Simulation summary

Ge(110) with a single hydrogen atom chemisorbed on each first-layer germanium atom, etch step (*Ge)(*GeH)2Ge(NH2) + HF(g) → (*Ge)(*GeH)GeF(NH2) + *GeH2 (HF breaking the Ge-Ge chain bond), supercell cross-section 1.36 nm² | transition-state theory on HSE06-D3(BJ)//r2SCAN+rVV10 with a ωB97M-V cluster correction (remark: r2SCAN+rVV10 missed its lab check on barriers) | log10 of the rate of crossing the barrier in s⁻¹ (from the gas at 1 Torr, per free site, 25 °C) -29.2 | log10 of the rate of crossing the barrier in s⁻¹ (from the gas at 1 Torr, per free site, 250 °C) -15.6 | log10 of the rate of crossing the barrier in s⁻¹ (from the gas at 1 Torr, per free site, 600 °C) -8.2 | log10 of the rate constant of crossing the barrier in s⁻¹ (from the adsorbed state, 25 °C) -27.8 | log10 of the rate constant of crossing the barrier in s⁻¹ (from the adsorbed state, 250 °C) -10.4 | log10 of the rate constant of crossing the barrier in s⁻¹ (from the adsorbed state, 600 °C) -1.1
hydroxylated α-cristobalite SiO2(101) (single silanols, 4.9 OH/nm²), reaction O-AlMeCl* + H → O-AlCl* + CH4 (ligand's removal by a hydrogen atom; following O-H* + AlMe2Cl → O-AlMeCl* + CH4; the grafted Al is bonded to one O and one OH of the surface), slab area 1.63 nm² per cell | transition-state theory on rev-vdW-DF2//r2SCAN+rVV10 (remark: not checked against measurements) | log10 of the rate of crossing the barrier in s⁻¹ (from the gas at 1 Torr, per free site, 100 °C) -4.2 | log10 of the rate of crossing the barrier in s⁻¹ (from the gas at 1 Torr, per free site, 200 °C) -2.2 | log10 of the rate of crossing the barrier in s⁻¹ (from the gas at 1 Torr, per free site, 300 °C) -0.9 | log10 of the rate of crossing the barrier in s⁻¹ (from the gas at 1 Torr, per free site, 400 °C) 0.0
F/NH-terminated β-Si3N4(0001) (6.0 F/nm², 6.0 NH/nm²), ligand transfer F* + GeCl4 → Cl* + GeFCl3, which hands Cl to a top Si atom (originally bonded to 3 N and 1 F), 1.50 nm^2 surface supercell | transition-state theory on r2SCAN+rVV10 (remark: this method missed its lab check on barriers) | log10 of the rate of crossing the barrier in s⁻¹ (from the gas at 1 Torr, per free site, 150 °C) -24.7 | log10 of the rate of crossing the barrier in s⁻¹ (from the gas at 1 Torr, per free site, 250 °C) -19.8 | log10 of the rate of crossing the barrier in s⁻¹ (from the gas at 1 Torr, per free site, 350 °C) -16.4 | log10 of the rate constant of crossing the barrier in s⁻¹ (from the adsorbed state, 150 °C) -17.8 | log10 of the rate constant of crossing the barrier in s⁻¹ (from the adsorbed state, 250 °C) -12.1 | log10 of the rate constant of crossing the barrier in s⁻¹ (from the adsorbed state, 350 °C) -8.3
H-terminated Si0.5Ge0.5(100)-(2×1) with one H per dimer atom, etch step (*Ge)(*Si)GeF2 + HF(g) → (*Ge)GeF3 + *SiH (HF breaking the Ge-Si back bond; once the site has reacted with 1 HF), the Ge atom with initial neighbours F 1.75 Å, F 1.77 Å, Si 2.39 Å, Ge 2.43 Å, cleaving its 2.39 Å bond, 1.22 nm² slab cell | transition-state theory on HSE06-D3(BJ)//r2SCAN+rVV10 (remark: r2SCAN+rVV10 missed its lab check on barriers; one random arrangement of the alloy) | log10 of the rate of crossing the barrier in s⁻¹ (from the gas at 1 Torr, per free site, 25 °C) -24.2 | log10 of the rate of crossing the barrier in s⁻¹ (from the gas at 1 Torr, per free site, 250 °C) -12.5 | log10 of the rate of crossing the barrier in s⁻¹ (from the gas at 1 Torr, per free site, 600 °C) -6.2 | log10 of the rate constant of crossing the barrier in s⁻¹ (from the adsorbed state, 25 °C) -20.3 | log10 of the rate constant of crossing the barrier in s⁻¹ (from the adsorbed state, 250 °C) -6.3 | log10 of the rate constant of crossing the barrier in s⁻¹ (from the adsorbed state, 600 °C) 1.2
(11-20) face of GaN, otherwise bare, reaction N2H4(g) + H* → N2H3* + H2(g) (exchange with a surface group; the molecule's H atom bonds to the surface group's H atom, and the rest of the molecule stays on the surface) at a surface Ga atom, slab area 1.14 nm² per cell | transition-state theory on HSE06-D3(BJ)//r2SCAN+rVV10 (remark: not checked against measurements) | log10 of the rate of crossing the barrier in s⁻¹ (from the gas at 1 Torr, per free site, 700 °C) 2.5 | log10 of the rate of crossing the barrier in s⁻¹ (from the gas at 1 Torr, per free site, 900 °C) 2.4 | log10 of the rate of crossing the barrier in s⁻¹ (from the gas at 1 Torr, per free site, 1100 °C) 2.3 | log10 of the rate constant of crossing the barrier in s⁻¹ (from the adsorbed state, 700 °C) 4.3 | log10 of the rate constant of crossing the barrier in s⁻¹ (from the adsorbed state, 900 °C) 5.8 | log10 of the rate constant of crossing the barrier in s⁻¹ (from the adsorbed state, 1100 °C) 6.8
diamond(111) bearing one H atom on each of its top C atoms, etch step (*C)3CH + CF3(g) → (*C)3C• + CHF3(g) (CF3• taking H), supercell cross-section 0.88 nm² | transition-state theory on RPBE//r2SCAN+rVV10 (remark: r2SCAN+rVV10 missed its lab check on barriers; semilocal DFT tends to lower or remove radicals' barriers) | log10 of the rate of crossing the barrier in s⁻¹ (from the gas at 1 Torr, per free site, 25 °C) -3.2 | log10 of the rate of crossing the barrier in s⁻¹ (from the gas at 1 Torr, per free site, 250 °C) -0.9 | log10 of the rate of crossing the barrier in s⁻¹ (from the gas at 1 Torr, per free site, 600 °C) 0.7
Si(111) with a single chlorine atom chemisorbed on each first-layer silicon atom, etch step (*Si)3SiCl + NH3(g) → (*Si)3Si(NH2) + HCl(g) (NH3 replacing Cl), supercell cross-section 1.15 nm² | transition-state theory on RPBE//r2SCAN+rVV10 (remark: r2SCAN+rVV10 missed its lab check on barriers) | log10 of the rate of crossing the barrier in s⁻¹ (from the gas at 1 Torr, per free site, 25 °C) -25.6 | log10 of the rate of crossing the barrier in s⁻¹ (from the gas at 1 Torr, per free site, 250 °C) -14.1 | log10 of the rate of crossing the barrier in s⁻¹ (from the gas at 1 Torr, per free site, 600 °C) -7.8
Ge(001)-(2×1) with all other surface sites capped by H, reaction AsH3(g) → AsH2* + H* (dissociative adsorption; AsH2 goes to the Ge atom and H to the Sn atom) at the two atoms of one dimer (bare Ge and bare Sn), periodic surface cell, 2.56 nm² | transition-state theory on r2SCAN+rVV10 (remark: this method missed its lab check on barriers; a lower path may exist) | log10 of the rate of crossing the barrier in s⁻¹ (from the gas at 1 Torr, per free site, 300 °C) 2.1 | log10 of the rate of crossing the barrier in s⁻¹ (from the gas at 1 Torr, per free site, 400 °C) 2.1 | log10 of the rate of crossing the barrier in s⁻¹ (from the gas at 1 Torr, per free site, 500 °C) 2.1 | log10 of the rate constant of crossing the barrier in s⁻¹ (from the adsorbed state, 300 °C) 6.1 | log10 of the rate constant of crossing the barrier in s⁻¹ (from the adsorbed state, 400 °C) 7.0 | log10 of the rate constant of crossing the barrier in s⁻¹ (from the adsorbed state, 500 °C) 7.7